Calculated properties

| Crystal | System | Theory | Remark | Result |
|---|---|---|---|---|
| α-cristobalite SiO<sub>2</sub>(101) with a single-silanol density of 4.9 nm⁻² | reaction O-H* + Ge(OEt)4 → O-Ge(OEt)3* + EtOH (first ligand exchange), 1.63 nm² surface cell | transition-state theory on r²SCAN+rVV10 | this method missed its lab check on barriers | lg(k/s⁻¹) for passage over the barrier from the adsorbed state at 100 °C 2.6; lg(k/s⁻¹) for passage over the barrier from the adsorbed state at 200 °C 4.6; lg(k/s⁻¹) for passage over the barrier from the adsorbed state at 300 °C 5.9; lg(k/s⁻¹) for passage over the barrier from the adsorbed state at 400 °C 6.8 |
| pristine rutile GeO<sub>2</sub>(110) | etch step *OH + *OH → *O + H2O(g) (H2O forming from OH and a neighbouring OH; once the site has reacted with 2 HF), 1.07 nm² supercell | transition-state theory on HSE06-D3(BJ)//r²SCAN+rVV10 | not checked against measurements; sensitive to the slab's thickness; the initial surface may have a lower form; the products lie above the transition state | barrier-crossing rate constant at 25 °C, expressed as log10(k/s⁻¹) -21.4; barrier-crossing rate constant at 250 °C, expressed as log10(k/s⁻¹) -6.4; barrier-crossing rate constant at 600 °C, expressed as log10(k/s⁻¹) 1.6 |
| (100)-oriented Si<sub>0.5</sub>Ge<sub>0.5</sub> with every surface dimer passivated as Si–OH and Ge–H, on alternate sides of the dimer row | etch step (*Ge)2(*GeH)Si(OH) + H2O(g) + H2O(g) → (*Ge)2Si(OH)2 + *GeH2 + H2O(g) (H2O breaking the Si-Ge dimer bond, with a second H2O as the proton's relay), attack on the 2.46 Å bond of the Si with pre-reaction bonds to O (1.66 Å) and Ge (2.39, 2.39, 2.46 Å), in a cell of 1.22 nm² | transition-state theory on r²SCAN+rVV10 | this method missed its lab check on barriers; a higher saddle may lie on the way; one random arrangement of the alloy | log10 of the rate constant in s⁻¹ for passage from the adsorbed state through the TS at 25 °C -5.8; log10 of the rate constant in s⁻¹ for passage from the adsorbed state through the TS at 250 °C 1.2; log10 of the rate constant in s⁻¹ for passage from the adsorbed state through the TS at 600 °C 4.9 |
| a-Si<sub>3</sub>N<sub>4</sub> surface at coverages of 4.3 nm⁻² for NH<sub>2</sub> and 4.3 nm⁻² for NH | etch step (*N)2(*NH)Si(NH2) + HCl(g) → (*N)2(*NH)SiCl + NH3(g) (HCl replacing NH2), at the silicon atom originally bound to nitrogen at 1.71, 1.71, 1.81 and 1.85 Å, with the 1.71 Å bond being cleaved, 1.16 nm² slab model | transition-state theory on rev-vdW-DF2//r²SCAN+rVV10 | r2SCAN+rVV10 missed its lab check on barriers; a higher saddle may lie on the way; a proton is already shared or passed in the adsorbed state; its edge-sharing tetrahedra may be unusually reactive; one patch of a glass that a learned potential made; one site of one small amorphous model; the saddle covers only a later part of the step; the surface is metastable, as it has a lower form | log10 of the rate constant in s⁻¹ for passage from the adsorbed state through the TS at 25 °C -13.4; log10 of the rate constant in s⁻¹ for passage from the adsorbed state through the TS at 250 °C -2.2; log10 of the rate constant in s⁻¹ for passage from the adsorbed state through the TS at 600 °C 3.8 |
| adsorbate-free Ta(110) | reaction Ni(CO)4 → Ni(CO)3* + CO* (dissociative adsorption), surface cell area 1.23 nm² | transition-state theory on RPBE//r²SCAN+rVV10 | r2SCAN+rVV10 missed its lab check on barriers | common logarithm of the rate constant in s⁻¹ for the adsorbed reactant to cross the barrier at 100 °C 9.2; common logarithm of the rate constant in s⁻¹ for the adsorbed reactant to cross the barrier at 200 °C 10.0; common logarithm of the rate constant in s⁻¹ for the adsorbed reactant to cross the barrier at 300 °C 10.6; common logarithm of the rate constant in s⁻¹ for the adsorbed reactant to cross the barrier at 400 °C 10.9 |
| Si(100)-(2×1), with one H on each dimer atom | etch step (*Si)2(*SiH)Si(NH2) + HCl(g) → (*Si)2SiCl(NH2) + *SiH2 (HCl breaking the Si-Si dimer bond), 1.18 nm² cell | transition-state theory on r²SCAN+rVV10 | this method missed its lab check on barriers; a higher saddle may lie on the way; a proton is already shared or passed in the adsorbed state | log10 of the rate constant in s⁻¹ for passage from the adsorbed state through the TS at 25 °C -7.6; log10 of the rate constant in s⁻¹ for passage from the adsorbed state through the TS at 250 °C 1.5; log10 of the rate constant in s⁻¹ for passage from the adsorbed state through the TS at 600 °C 6.4 |
| Ge(111), with one H on each top Ge atom | etch step (*Ge)2GeF2 + HF(g) + H2O(g) → (*Ge)GeF3 + *GeH + H2O(g) (HF breaking the Ge-Ge back bond, with H2O as the proton's relay; once the site has reacted with 1 HF), 1.25 nm² cell | transition-state theory on HSE06-D3(BJ)//r²SCAN+rVV10 | r2SCAN+rVV10 missed its lab check on barriers; a lower path may exist | log10 of the rate constant in s⁻¹ for passage from the adsorbed state through the TS at 25 °C -23.3; log10 of the rate constant in s⁻¹ for passage from the adsorbed state through the TS at 250 °C -8.4; log10 of the rate constant in s⁻¹ for passage from the adsorbed state through the TS at 600 °C -0.5 |
| zinc-blende ZnS(110), with one H2S for each top Zn, a third of them split into SH and H | reaction S-H* + AlMe3 → S-AlMe2* + CH4 (first ligand exchange), 1.22 nm² cell | transition-state theory on r²SCAN+rVV10 | this method missed its lab check on barriers; the reference surface relaxed to a lower form | common logarithm of the rate constant in s⁻¹ for the adsorbed reactant to cross the barrier at 100 °C 9.8; common logarithm of the rate constant in s⁻¹ for the adsorbed reactant to cross the barrier at 200 °C 10.3; common logarithm of the rate constant in s⁻¹ for the adsorbed reactant to cross the barrier at 300 °C 10.7; common logarithm of the rate constant in s⁻¹ for the adsorbed reactant to cross the barrier at 400 °C 10.9 |
| hydroxylated bixbyite In2O3(111), with 3.4 bridging OH per nm² | reaction O-GaEt2* + H2O → O-GaEt(OH)* + C2H6 (co-reactant's ligand exchange; following O-H* + GaEt3 → O-GaEt2* + C2H6; the grafted Ga is bonded to one O and one OH of the surface), 1.78 nm² cell | transition-state theory on HSE06-D3(BJ)//r²SCAN+rVV10 | r2SCAN+rVV10 missed its lab check on barriers; a higher saddle may lie on the way; the barrier may be largely the molecule's release from another site | common logarithm of the rate constant in s⁻¹ for the adsorbed reactant to cross the barrier at 400 °C 3.8 |
| adsorbate-free Cu(110) | reaction ZnEt2 → ZnEt* + Et* (dissociative adsorption), surface cell area 1.08 nm² | transition-state theory on r²SCAN+rVV10 | this method missed its lab check on barriers | common logarithm of the rate constant in s⁻¹ for the adsorbed reactant to cross the barrier at 100 °C 10.8; common logarithm of the rate constant in s⁻¹ for the adsorbed reactant to cross the barrier at 200 °C 11.2; common logarithm of the rate constant in s⁻¹ for the adsorbed reactant to cross the barrier at 300 °C 11.5; common logarithm of the rate constant in s⁻¹ for the adsorbed reactant to cross the barrier at 400 °C 11.7 |
| bare monoclinic HfO2(-111) | reaction SiCl3* → SiCl2* + Cl* (further dissociation; following Si2Cl6 → SiCl3* + SiCl3*; the grafted Si is bonded to one O of the surface; SiCl3 = trichlorosilyl), 1.31 nm² cell | transition-state theory on HSE06-D3(BJ)//r²SCAN+rVV10 | not checked against measurements | log10[k(100 °C)/s⁻¹] 1.3; log10[k(200 °C)/s⁻¹] 3.6; log10[k(300 °C)/s⁻¹] 5.0; log10[k(400 °C)/s⁻¹] 6.1 |
| clean GaN(10-10) surface | reaction Al(CH3)3(g) → Al(CH3)2* + CH3* (dissociative adsorption; Al(CH3)2 goes to the N atom and CH3 to the Ga atom) at two top atoms that face each other across a trough (bare Ga and bare N), surface cell area 1.32 nm² | transition-state theory on rev-vdW-DF2//r²SCAN+rVV10 | r2SCAN+rVV10 missed its lab check on barriers | common logarithm of the rate constant in s⁻¹ for the adsorbed reactant to cross the barrier at 700 °C 11.6; common logarithm of the rate constant in s⁻¹ for the adsorbed reactant to cross the barrier at 900 °C 11.7; common logarithm of the rate constant in s⁻¹ for the adsorbed reactant to cross the barrier at 1100 °C 11.7 |
| chlorinated α-Al<sub>2</sub>O<sub>3</sub>(0001) (5.1 nm⁻² terminal Cl, 5.1 nm⁻² μ-OH) | reaction O-H* + ZnEt2 → O-ZnEt* + C2H6 (first ligand exchange), surface cell area 1.37 nm² | transition-state theory on ωB97M-V//r²SCAN+rVV10 | r2SCAN+rVV10 missed its lab check on barriers; a lower path may exist | common logarithm of the rate constant in s⁻¹ for the adsorbed reactant to cross the barrier at 100 °C 3.5; common logarithm of the rate constant in s⁻¹ for the adsorbed reactant to cross the barrier at 200 °C 5.5; common logarithm of the rate constant in s⁻¹ for the adsorbed reactant to cross the barrier at 300 °C 6.8; common logarithm of the rate constant in s⁻¹ for the adsorbed reactant to cross the barrier at 400 °C 7.7 |
| hydroxylated monoclinic ZrO<sub>2</sub>(-111) surface bearing 4.5 bridging OH per nm² | reaction O-Zr(NMe2)3* → O-ZrH(NMe2)2* + MeN=CH2 (β-hydride elimination; following O-H* + Zr(NMe2)4 → O-Zr(NMe2)3* + HNMe2; the grafted Zr is bonded to two O of the surface), 1.33 nm² surface cell | transition-state theory on RPBE//r²SCAN+rVV10 | not checked against measurements | lg(k/s⁻¹) for passage through the transition state at 100 °C -13.5; lg(k/s⁻¹) for passage through the transition state at 200 °C -8.0; lg(k/s⁻¹) for passage through the transition state at 300 °C -4.4; lg(k/s⁻¹) for passage through the transition state at 400 °C -1.9 |
| clean InN(000-1)-(2×2) with In adatoms | reaction AlCl3(g) → AlCl2* + Cl* (dissociative adsorption; AlCl2 goes to the N rest atom and Cl to the In adatom) at an adatom and the nearest rest atom (bare In and bare N), surface cell area 1.30 nm² | transition-state theory on r²SCAN+rVV10 | this method missed its lab check on barriers; the saddle may be that of another motion | common logarithm of the rate constant in s⁻¹ for the adsorbed reactant to cross the barrier at 400 °C 7.9; common logarithm of the rate constant in s⁻¹ for the adsorbed reactant to cross the barrier at 550 °C 8.9; common logarithm of the rate constant in s⁻¹ for the adsorbed reactant to cross the barrier at 700 °C 9.6 |
| GaAs(110) passivated with OH on Ga and H on As, one on each top-layer atom | reaction O-H* + TiCl4 → O-TiCl3* + HCl (first ligand exchange), surface cell area 1.35 nm² | transition-state theory on r²SCAN+rVV10 | this method missed its lab check on barriers; a lower path may exist | common logarithm of the rate constant in s⁻¹ for the adsorbed reactant to cross the barrier at 100 °C 6.5; common logarithm of the rate constant in s⁻¹ for the adsorbed reactant to cross the barrier at 200 °C 7.9; common logarithm of the rate constant in s⁻¹ for the adsorbed reactant to cross the barrier at 300 °C 8.8; common logarithm of the rate constant in s⁻¹ for the adsorbed reactant to cross the barrier at 400 °C 9.5 |
| otherwise uncovered (110) surface of GaP | reaction PHC(CH3)3* → PH* + H* + CH2C(CH3)2(g) (β-hydride elimination; the group's β H atom goes to a surface P atom that is bonded to its site) at two bonded surface atoms (Ga-PHC(CH3)3 and P-H), surface cell area 1.25 nm² | transition-state theory on HSE06-D3(BJ)//r²SCAN+rVV10 | not checked against measurements | log10[k(400 °C)/s⁻¹] -6.2; log10[k(550 °C)/s⁻¹] -2.6; log10[k(700 °C)/s⁻¹] -0.1 |
| otherwise uncovered (110) surface of GaSb | reaction C2H5* + H* → C2H6(g) (recombinative desorption) at two top atoms that face each other across a trough (Ga-C2H5 and Sb-H), surface cell area 1.58 nm² | transition-state theory on r²SCAN+rVV10 | this method missed its lab check on barriers | log10[k(400 °C)/s⁻¹] 5.5; log10[k(550 °C)/s⁻¹] 6.8; log10[k(700 °C)/s⁻¹] 7.7 |